When subsurface interstitial N under the stepped Ru(10-15) surface (the most weakly bound atom of an adsorbed layer of 9.9 N atoms/nm² (10 per cell), with the others left on the surface, most stable site up to 2.15 Å deep) is calculated with r2SCAN+rVV10 on rescaled rev-vdW-DF2 geometries (remark: the same calculation in rev-vdW-DF2 missed its lab check on pure metals; reference state: metastable, as a structure with two adatoms bonded lies lower), the energy relative to adsorbed N is -0.03 eV.